compound & symmetry & case & theory & result \\
\hline
zinc-blende CdTe & F-43m & interstitial H next to interstitial H, charge 0, D2d symmetry & RPBE at r2SCAN's lattice & bond length H-H (at the defect, 64-site cell, one k-point) 0.749 Å \\
CaF2 & Fm-3m & interstitial H next to interstitial H, charge 0, D3d symmetry & HSE06 at r2SCAN's lattice & bond length H-H (at the defect) 0.730 Å \\